ωB97X-D3(BJ) gives gaseous WOCl3 (name: trichlorooxotungsten) a ZPE correction of 0.186 eV, a minimum harmonic frequency ω_min of 66 cm⁻¹ and a highest harmonic vibrational frequency of 1088 cm⁻¹.

ωB97X-D3(BJ) gives gaseous SnH(NH2)3⁺ (doublet, cation of: triamidohydridotin) a ZPE correction of 2.227 eV.

ωB97X-D3(BJ) predicts that gaseous CoCp (name: (cyclopentadienyl)cobalt) has a ZPE correction of 2.233 eV.

ωB97X-D3(BJ) predicts that gaseous RuH2F (name: fluorodihydridoruthenium) (remark: a species has a lower, rearranged form) has a ZPE correction of 0.431 eV.

ωB97X-D3(BJ) predicts that gaseous ZnCl2(OH2)⁻ (doublet, in loosely held pieces, anion of: aquadichlorozinc) has a ZPE correction of 0.710 eV, a minimum harmonic frequency ω_min of 21 cm⁻¹ and a highest harmonic vibrational frequency of 3809 cm⁻¹.

ωB97X-D3(BJ) gives gaseous CuH (name: copper monohydride) a ZPE correction of 0.116 eV and a harmonic vibrational frequency of 1871 cm⁻¹.

ωB97X-D3(BJ) predicts that gaseous In(OEt)3 (name: triethoxoindium) has a ZPE correction of 5.745 eV.

ωB97X-D3(BJ) predicts that gaseous Ir(OMe)3⁻ (doublet, anion of: trimethoxoiridium) has a ZPE correction of 3.371 eV.

ωB97X-D3(BJ) predicts that gaseous InH2(NMe2)⁺ (doublet, cation of: (dimethylamido)dihydridoindium) has a ZPE correction of 2.529 eV.

ωB97X-D3(BJ) predicts that gaseous ZrCl(OH)3 (name: chlorotrihydroxozirconium) has a ZPE correction of 1.031 eV, a minimum harmonic frequency ω_min of 69 cm⁻¹ and a highest harmonic vibrational frequency of 4022 cm⁻¹.

ωB97X-D3(BJ) predicts that gaseous Rh(hfac)(cod) (name: (1,5-cyclooctadiene)(hexafluoroacetylacetonato)rhodium) has a ZPE correction of 6.912 eV.

ωB97X-D3(BJ) gives gaseous YCl3(NCMe)⁻ (doublet, anion of: (acetonitrile)trichloroyttrium) a ZPE correction of 1.301 eV.

ωB97X-D3(BJ) gives gaseous Co(C2H4)⁺ (triplet, cation of: (ethylene)cobalt) a ZPE correction of 1.455 eV, a minimum harmonic frequency ω_min of 320 cm⁻¹ and a highest harmonic vibrational frequency of 3239 cm⁻¹.

ωB97X-D3(BJ) predicts that gaseous LaH(NHMe)2 (name: hydridobis(methylamido)lanthanum) has a ZPE correction of 3.000 eV.

ωB97X-D3(BJ) gives gaseous SbH2(NHMe) (name: dihydrido(methylamido)antimony) a ZPE correction of 1.860 eV.

ωB97X-D3(BJ) predicts that gaseous CrF3⁻ (quintet, anion of: chromium trifluoride) has a ZPE correction of 0.122 eV.

ωB97X-D3(BJ) predicts that gaseous InMe2F⁺ (doublet, cation of: fluorodimethylindium) has a ZPE correction of 1.948 eV.

ωB97X-D3(BJ) gives gaseous CuCp(thf)⁻ (doublet, in loosely held pieces, anion of: (cyclopentadienyl)(tetrahydrofuran)copper) (remark: the ion is at best metastable) a ZPE correction of 5.446 eV.

ωB97X-D3(BJ) predicts that gaseous HfF4(NCMe) (name: (acetonitrile)tetrafluorohafnium) has a ZPE correction of 1.500 eV.

ωB97X-D3(BJ) gives gaseous CHCl3⁺ (doublet, cation of: trichloromethane) a ZPE correction of 0.541 eV, a minimum harmonic frequency ω_min of 250 cm⁻¹ and a highest harmonic vibrational frequency of 3199 cm⁻¹.

ωB97X-D3(BJ) predicts that gaseous Si(NMe2)(OMe)2⁻ (singlet, anion of: (dimethylamido)dimethoxosilicon) has a ZPE correction of 4.511 eV.

ωB97X-D3(BJ) gives gaseous AgMe (name: methylsilver) a ZPE correction of 0.951 eV, a minimum harmonic frequency ω_min of 484 cm⁻¹ and a highest harmonic vibrational frequency of 3173 cm⁻¹.

ωB97X-D3(BJ) predicts that gaseous Sn(OMe)3⁺ (singlet, cation of: trimethoxotin) has a ZPE correction of 3.419 eV.

ωB97X-D3(BJ) predicts that gaseous HfOBr2⁺ (doublet, cation of: dibromooxohafnium) has a ZPE correction of 0.097 eV.

ωB97X-D3(BJ) predicts that gaseous Si(GeH3)(OMe)3 (name: (germyl)trimethoxysilane) has a ZPE correction of 4.170 eV.

ωB97X-D3(BJ) gives gaseous HfBr(NMe2)3⁻ (doublet, anion of: bromotris(dimethylamido)hafnium) (remark: the ion is at best metastable) a ZPE correction of 6.626 eV.

ωB97X-D3(BJ) predicts that gaseous PO2Br⁺ (doublet, cation of: bromodioxophosphorus) has a ZPE correction of 0.217 eV.

ωB97X-D3(BJ) predicts that gaseous Rh(CO)(PH3)⁻ (singlet, anion of: carbonyl(phosphine)rhodium) has a ZPE correction of 0.923 eV, a minimum harmonic frequency ω_min of 56 cm⁻¹ and a highest harmonic vibrational frequency of 2366 cm⁻¹.

ωB97X-D3(BJ) gives gaseous TaO2Br⁻ (doublet, anion of: bromodioxotantalum) a ZPE correction of 0.160 eV.

ωB97X-D3(BJ) gives gaseous Se(OH)2⁺ (doublet, cation of: dihydroxoselenium) a ZPE correction of 0.730 eV, a minimum harmonic frequency ω_min of 134 cm⁻¹ and a highest harmonic vibrational frequency of 3726 cm⁻¹.

ωB97X-D3(BJ) gives gaseous Al(OiPr)2⁺ (singlet, rearranged, cation of: diisopropoxoaluminium) a ZPE correction of 5.387 eV.

ωB97X-D3(BJ) gives gaseous TiMeCl2 (name: dichloro(methyl)titanium) a ZPE correction of 0.990 eV and a highest harmonic vibrational frequency of 3143 cm⁻¹.